Formula & Symmetry & System & Method & Remark & Result \\
\hline
Rb2TiF5 & Immm & (010) surface, 6.3 Å film & HSEsol & - & largest spin moment on one atom 0.760 μB \\
Ba₂LaTaO₆ & R3̄ & substitutional scandium impurity at the barium site, 1 out of 8 & rev-vdW-DF2 & - & net spin moment of the cell 0.998 μB; largest spin moment on one atom 0.389 μB \\
Ti2Fe4AlGa & Pmma & Hf substituting for Ti (14-fold site), 25% Hf & SCAN+rVV10 & doubtful: the cells may be in different spin or electronic states, so their differences needn't come from the stated change & density of states within about 0.4 eV of the Fermi level 0.611 states/eV per atom; spin polarisation near the Fermi level -26.56 %; net spin moment of the cell 11.03 μB; largest spin moment on one atom 2.175 μB \\
Pd₂Cu₂InSn & I4mm & - & r2SCAN & - & volume 16.7 Å³ per atom \\
Zn₃Se₂Te & P3m1 & neutral interstitial tellurium, simulation box of 48 atoms & HSE06 & - & computed widest gap near the Fermi level 1.010 eV; computed gap between filled and empty levels 1.010 eV \\
Rb₂MgFeH₆ & P3̄m1 & (112̄0) face, film 11.9 angstroms in thickness & HSE06 & - & surface energy 0.32 J/m² \\
aluminum orthoniobate (AlNbO₄) & P2/c & - & HSEsol & - & computed widest gap near the Fermi level 4.693 eV; computed gap between filled and empty levels 4.693 eV \\
CsKAg₂F₆ & I422 & - & PBEsol & - & density of states within about 0.4 eV of the Fermi level 0.263 states/eV per atom; energy of mixing from CsAgF3 and KAgF3 in the I4/mcm structure 3.400 meV/atom \\
Nb₂SSe₃ & P6̄m2 & neutral sulfur vacancy defect, 36-atom supercell, elemental reference states & r2SCAN & doubtful: it includes the strain energy of another functional's geometry & formation energy 2.07 eV \\
BeCdGe₂As₄ & I4̄ & - & LDA & doubtful: the gap is so narrow that the bands may be inverted & mean electron effective mass 0.02 electron masses \\
Sr₂CuInO₃S & P4/nmm & substitutional potassium impurity at the strontium site (4-fold site), 1 out of 8 & PBEsol & doubtful & net spin moment of the cell 0.232 μB; largest spin moment on one atom 0.024 μB \\
terbium dodecaboride (TbB₁₂) & Fm3̄m & - & LDA+U & - & density of states within about 0.4 eV of the Fermi level 0.280 states/eV per atom; largest spin moment on one atom 6.064 μB \\